Compound; Symmetry; Theory; Remark; Energy of mixing from NiAl2B2 and OsAl2B2 in the P4/mbm structure [meV/atom]
Al4 B4 Ni1 Os1; P4/m, tetragonal; HSE12+SOC; doubtful: it includes the strain energy of another functional's geometry; 0.204